| Crystal | Symmetry | Case | Functional | Remark | Result |
|---|---|---|---|---|---|
| amorphous In-Ga oxide (In:Ga = 3:1) | - | In atom (bonded to 6 O; 2.64 Å from the defect) at interstitial H (charge -1; as a hydroxyl; nearest metals In at 2.6 Å, In at 2.6 Å, In at 3.2 Å, Ga at 3.2 Å and In at 3.3 Å) | LAK on r²SCAN geometries | such values missed their lab check, which had only other elements; a learned potential made the glass; it may ionize in a larger cell; metals trap two of the electrons, and in HSE06 such forms are almost never as stable as charge +1 | C_Q (e²qQ/h) of ¹¹⁵In 133 MHz |
| rhombohedral lanthanum aluminate | R-3c | vacant aluminum site, charge -3, atom: Al with 6 O at 1.81 to 1.92 Å, 3.8 Å from the defect | r²SCAN | - | QTAIM atomic charge of Al in the ground state 2.51 e; Bader charge difference Δq of Al (defective minus pristine crystal) -0.01 e |
| wurtzite gallium nitride | P63mc | tantalum-on-gallium substitution, defects of charge +2 at 1×10²⁰ cm⁻³, no scattering by free electrons or holes, mean over crystal directions | PBEsol (partly with r²SCAN force constants) + T-matrix and Boltzmann transport | the same calculation in r2SCAN missed its lab check on dopants that give free carriers; the defect's scattering is probably a little low; from a small supercell, whose images affect the defect strongly | phonon thermal conductivity at 300 K with mean free paths limited to 20 nm by boundary scattering 15.2 W m-1 K-1; phonon thermal conductivity at 300 K with mean free paths limited to 100 nm by boundary scattering 31.0 W m-1 K-1; phonon thermal conductivity at 300 K with mean free paths limited to 1000 nm by boundary scattering 53.8 W m-1 K-1 |
| amorphous indium-zinc oxide (1:2 In:Zn) | - | Zn atom (bonded to 4 O; 2.77 Å from the defect) at interstitial H (charge +1; as a hydroxyl; nearest metals Zn at 2.4 Å, Zn at 2.6 Å, Zn at 2.6 Å, In at 2.7 Å and Zn at 2.8 Å) | HSE06 on r²SCAN geometries | such values missed their lab check; a learned potential made the glass | ⁶⁷Zn C_Q 29.3 MHz |
| the Si-terminated fluorite CoSi2(111) / 4 atomic planes of bcc W(110) / Si-terminated fluorite CoSi2(111) junction | - | listed from the bottom up, matched at 8:15:8 surface cells, strained by up to 3.4%, each crystal's close-packed rows turned from the last one's by 5° then 5°, the two leads aligned | GGA-PBEsol | the same calculation in r2SCAN missed its lab check; an idealized interface | W_adh between W and the upper CoSi2 slab 3.88 J m-2 |
| RuAl(110) (clean surface) | - | O atom (in O3Ru; bonded to Ru, and to Al and Ru of the surface) of reacted RuO4 (split into O2Ru (on Al and Ru) and 2 × O (on Al and Ru)), at a coverage of 1.00/nm² | r²SCAN on r²SCAN+rVV10 geometries | other products may be lower | Q_Bader of O (ground state) -1.18 e; atoms-in-molecules (AIM) charge on O with the core vacancy present and its charge counted -0.80 e; ΔN_Bader of the adsorbate (core-hole state minus ground state, overestimates charge transfer) 0.69 |
| amorphous indium-gallium oxide (1:1 In:Ga) | - | O atom (bonded to 3 In and 1 Ga at 1.91 to 2.34 Å), pristine structure from quench run 3 | HSE06 on r²SCAN geometries | such values missed their lab check; a learned potential made the glass | oxygen-17 quadrupolar coupling C_Q -2.06 MHz |
| iridium (Ir) | Fm-3m | substitutional Fe (Ir site) at the 1/2⟨110⟩ dislocation of 60° character, dislocation with b = 1/2⟨110⟩ lying along ⟨110⟩ in the (111) slip plane, defect–image distance 8.1 Å along the line | r²SCAN on PBEsol geometries | this method missed its lab check in other metals | binding energy to the dislocation (positive = attractive) 0.41 eV |
| graphite(0001) | - | one impact of a neutral 36 eV Ar atom, incident along the normal, on a line that passes 0.08 Å from C at the top and 1.36 Å from C at the top, slab at 0 K, at the moment of the greatest force on the projectile | RPBE on r²SCAN geometries | not checked against measurements; one trajectory, not a mean | potential energy relative to the slab at rest and the projectile at infinity 18.68 eV |
| monoclinic ZrO2 | P21/c | Ca on Zr's site, in its lowest form at each charge | HSE | a doubtful state; not checked against measurements | Fermi level above E_V at which the stable charge state changes between 0 and -2, for a hydrostatic volume change of -1.5% 1.316 eV; Fermi level above E_V at which the stable charge state changes between 0 and -2, for a hydrostatic volume change of +1.5% 1.261 eV; thermodynamic transition level ε(0/-2) relative to the valence band maximum under -2% biaxial strain in the (001) plane 1.399 eV; thermodynamic transition level ε(0/-2) relative to the valence band maximum under +2% biaxial strain in the (001) plane 1.226 eV; (0/-2) charge transition level above the VBM at -1% strain under uniaxial stress along [100] 1.324 eV; (0/-2) charge transition level above the VBM at +1% strain under uniaxial stress along [100] 1.248 eV |
| loss of one H atom from adsorbed CH3CC to the Ni/Si-terminated NiSi(111) surface, leaving CH2CC* and H* | - | - | rev-vdW-DF2 | this method missed its lab check | reaction barrier measured from the adsorbed reactant 0.71 eV |
| melt-quenched TaN film of about 10 Å thickness between two fcc Rh(111) crystals | - | mean of 3 small samples, listed from the bottom up, close-packed rows parallel, the two leads twinned | r²SCAN + Landauer transport | this method missed its lab check on sharp joins of pure metals; a learned potential made the glass; the film is partly ordered; it has moments that may be an artifact | specific resistance 5.34 fΩ m² |
| amorphous InGaZnO4 | - | O atom (bonded to 2 Ga and 1 Zn; to 2 Ga and 2 Zn without the defect; 2.22 Å from the defect) at an O vacancy (charge +2; the missing O was bonded to 1 In, 1 Ga and 1 Zn; nearest metals Ga at 2.1 Å, Zn at 2.1 Å, In at 2.5 Å, Ga at 3.0 Å and Zn at 3.4 Å) | HSE06 on r²SCAN geometries | such values missed their lab check; a learned potential made the glass | oxygen-17 quadrupolar coupling C_Q 4.18 MHz |
| amorphous SiO2 with 4.1 OH/nm² | - | reaction hexyne → C6H10(HO)* (in which the surface's Si-O bond parts, with what it took from the surface in brackets; hexyne = 3-hexyne), surface cell area 1.45 nm² | optB88-vdW//r²SCAN+rVV10 | not checked against measurements; one patch of a glass that a learned potential made; the slab has a lower form | reaction energy to the adsorbed products relative to the separated reactants (annealed surface) -1.06 eV |
| F⁻-assisted Si–O hydrolysis step in the aqueous etching of SiO2 (modeled by the Si(OH)3-OSi(OH)3 cluster) | - | 3 additional explicit water molecules, 1 M etchant, associative mechanism | ωB97M-V/SMD//B3LYP-D4 | this method missed its lab check | Gibbs free energy of activation ΔG‡ at 25 °C for the greatest climb from the reactants or any previously reached minimum 64.7 kJ mol⁻¹; log10 of the Eyring rate constant per bond (s⁻¹) at 25 °C and 1 M etchant 1.5; log_10 of the second-order transition-state theory rate constant per bond in M⁻¹ s⁻¹ (25 °C, dilute limit) 2.6 |
| gas-phase reaction Hf(MeCp)2(CH3)2 + Si(NH2)4 → Hf(MeCp)2(CH3)(NH2) + Si(CH3)(NH2)3 | - | second reactant: a molecular model of an amino group; surface modeled: silicon nitride | transition-state theory with Eckart tunneling on PW6B95-D3(BJ)//ωB97X-D3(BJ) | not checked against measurements; another of the model's groups binds in the highest saddle, which may lie too low; part of the path wasn't followed, so the barrier may be higher | log10 k_HPL at 100 °C (k in cm³/molecule/s) -26.7; log10 k_HPL at 200 °C (k in cm³/molecule/s) -24.7; log10 k_HPL at 300 °C (k in cm³/molecule/s) -23.4; log10 k_HPL at 400 °C (k in cm³/molecule/s) -22.5 |
| gas-phase dissociation Mo(O)Me → MoMe + O | - | - | r²SCAN-D4//ωB97X-D3(BJ) | not checked against measurements | bond dissociation energy at 0 K 6.09 eV |
| gas-phase dissociation InH(NMe2)2 → In(NMe2)2 + H | - | - | r²SCAN-D4//ωB97X-D3(BJ) | not checked against measurements | bond dissociation energy at 0 K 2.71 eV |
| aluminum nitride (AlN) | P63mc | wurtzite phase, sheared on the (0001) plane in the [1-100] direction under 8 GPa constant confining pressure, remaining stresses relaxed, stress and strain measured from the hydrostatically compressed state | r²SCAN | - | bond distance r_Al–N (bond with the largest elongation, shear strain 0%) 1.865 angstrom; bond distance r_Al–N (bond with the largest elongation, shear strain 1.4%) 1.868 angstrom; bond distance r_Al–N (bond with the largest elongation, shear strain 3.5%) 1.873 angstrom; bond distance r_Al–N (bond with the largest elongation, shear strain 7%) 1.882 angstrom; bond distance r_Al–N (bond with the largest elongation, shear strain 10.5%) 1.891 angstrom; bond distance r_Al–N (bond with the largest elongation, shear strain 14%) 1.902 angstrom |
| wurtzite-structure GaN with 16.7% of its cation sites occupied by In | - | zero external stress, random alloy modelled by one Ga40In8N48 SQS | r²SCAN+rVV10 | not checked against measurements | longitudinal acoustic velocity along c (open circuit) 7.64 km/s |
| zinc-blende BP | F-43m | As on B's site, neutral | r²SCAN | rough, as its electronic state depends on the k-points | distance between As and its nearest P neighbour 2.27 angstrom; k_stretch(As–P) for the nearest P 11.7 eV/Å²; arsenic–phosphorus separation for the 2nd through 4th closest neighboring phosphorus atoms 2.29 angstrom; bond-stretching force constant between arsenic and each of its 2nd to 4th closest phosphorus atoms 8.8 eV/Å² |
| Ga2O3 in the amorphous phase | - | O atom (neighbours Ga at 1.89 Å (which has 5 O), Ga at 1.90 Å (4 O), Ga at 1.93 Å (4 O); 3.84 Å from the defect) at an O vacancy (charge +2; the missing O was bonded to 3 Ga; nearest metals Ga at 1.7 Å, Ga at 2.0 Å, Ga at 2.0 Å, Ga at 3.0 Å and Ga at 3.5 Å) | r²SCAN with half a core hole | such values missed their lab check; a learned potential made the glass; includes a lasting rearrangement of the glass | oxygen K-edge absorption threshold shift ΔE relative to the same atom in the absence of the defect 0.30 eV; O K-edge absorption centroid shift relative to the same atom without the defect -0.45 eV |
| silicon-I | - | zinc at a substitutional site adjacent to zinc at a substitutional site, charge -1, spin 1/2, about C2h symmetry, nucleus: Si with 3 Si at 2.33 to 2.36 Å and 1 Zn at 2.38 Å, with the most spin, mean of 4 alike | HSE | probably depends on the cell's size | net spin within the atom's Voronoi cell 0.094 electrons; PAW-sphere s spin population of the atom 0.005 electrons; p-orbital spin population in the atom's PAW sphere 0.041 electrons; N_d↑ − N_d↓ in the atom's PAW sphere 0.001 electrons |
| amorphous Al2O3 with 7.2 OH/nm² | - | reaction [C5H7O2]* + Hf(NMe2)4 → NMe2* + [C5H7O2]Hf(NMe2)3* (Hf(NMe2)4 = tetrakis(dimethylamido)hafnium) at a full inhibitor layer of acetylacetone (enol) (bound by Hacac + OH* → C5H7O2* + H2O; 3.6 per nm²), less one molecule per cell,, surface cell area 1.11 nm² | rev-vdW-DF2//r²SCAN+rVV10 | not checked against measurements; one patch of a glass that a learned potential made; the slab has a lower form | reaction energy to the adsorbed products, relative to the separated reactants 0.58 eV |
| dangling bond of As3≡Ga• type near the GaAs(110)/HfO2 interface | - | 0.9 Å into the GaAs from interface 1, its upper (110) face against HfO2 | HISS | one site in one model; the same calculation in HSE06 failed its lab check on Si and SiC | Fermi level position above the GaAs VBM where the stable charge state changes between +1 and 0 1.22 eV; Fermi level position above the GaAs VBM where the stable charge state changes between 0 and -1 1.36 eV |
| Ag_Co in CoSi(100) (Co/Si-terminated, site depth 0.9 Å) | - | Ag does not stay on-site when relaxed | rev-vdW-DF2 | - | vertical offset of Ag above the highest atoms of the clean substrate 0.82 angstrom; off-center displacement of Ag 1.68 angstrom; closest silver–silicon contact distance 2.47 angstrom; closest silver–cobalt contact distance 2.80 angstrom; net Bader charge of Ag -0.13 e; Δr_max (host atoms) 0.31 angstrom |
| tetrakis(dimethylamido)hafnium(IV) on the bare (110) face of molybdenum | - | coverage 0.89 × 10¹⁴ cm⁻², molecular state | vdW-DF2 | - | d_min(Hf_ads-Mo_surf) 3.07 angstrom |
| tungsten (W) | Im-3m | unsupported nanowire of diameter 1.04 nm with its axis along [110], made, 24 atoms/cell, 300 K, I ∥ wire axis | PBEsol + non-self-consistent spin-orbit coupling on rescaled r²SCAN geometries | not checked against measurements; run without spin, though it may be magnetic | ballistic conductance 3.85 G₀; ballistic conductance per unit area 0.353 ×10¹⁵ S/m²; per-area ballistic conductance ratio (G/A)/(G/A)_bulk 0.428; relative conductivity σ/σ_bulk (constant-τ approximation, same τ for both) 0.0986 |
| vacancy-compensated La-doped ZrO2 (monoclinic, P21/c) with 6.25% La on cation sites and 1.56% vacancies on O sites | - | in-plane lattice fixed to the polar phase's (111) plane at +1% biaxial strain, most stable orientation of this phase, one Zr30La2O63 special quasirandom structure | r²SCAN+rVV10 | not checked against measurements | shortest lattice parameter of the pseudocubic cell 4.992 angstrom; intermediate-length cell edge in the pseudocubic setting 5.141 angstrom; largest of the three pseudocubic cell lengths 5.340 angstrom |
| aqueous Si–H oxidation of Si(OH)3-H with peracetic acid as the oxidant | - | with 3 extra water molecules treated explicitly, 1 mol L⁻¹ etchant, oxidation via a multistep mechanism | ωB97M-V/C-PCM//B3LYP-D4 | this method missed its lab check; the change with temperature is unreliable; probably too high, as this functional overestimates saddles with a long O-O bond | log10 of the Eyring rate constant per bond (s⁻¹) at 80 °C and 1 M etchant -5.1 |
| Rh_6 on single-layer MoSe2 | - | minimum-energy piled-up or vertical arrangement | r²SCAN+rVV10 | - | shortest Rh-Rh bond length in the cluster 2.42 angstrom; distance to the nearest surface Se atom 2.32 angstrom; net Bader charge of the cluster 0.08 e; Hirshfeld-partitioned net spin moment on the supported cluster 3.9 Bohr magnetons; cluster–substrate binding energy excluding the relaxation of the detached cluster (positive = bound) 6.75 eV |
| gaseous SiMe2(OSiMe3)2 | - | name: octamethyltrisiloxane | binary-encounter-Bethe (BEB) theory on Hartree-Fock orbitals with an ωB97M-V threshold | not checked against measurements | total electron ionization cross section at 10 eV 0.0212 Å²; total electron ionization cross section at 12 eV 0.456 Å²; total electron ionization cross section at 15 eV 2.48 Å²; total electron ionization cross section at 20 eV 10.3 Å²; total electron ionization cross section at 30 eV 21.7 Å²; total electron ionization cross section at 50 eV 31.4 Å² |